First-principles data

CuGeP$_{2}$ (1 1 0) [I$\bar{4}$2d], film 7.5 angstroms in thickness by r2SCAN+D3(BJ) -> surface energy per unit area 1.09 J m⁻²
Pt$_{11}$In$_{5}$ [P2/m], neutral missing platinum atom (site 6 of 7), 32-atom cell, Pt-rich growth conditions by DFT-PBEsol -> energy of formation 1.14 eV